Calculated properties

TASK gives BeHg3Te3S [R3m] an electron effective mass of 0.09 m_e.

DFT (r2SCAN) gives GaN6Sc4Y [P2/m] (+4.5% axial strain along [100] at fixed cross-section) an electron effective mass of 0.30 m_e.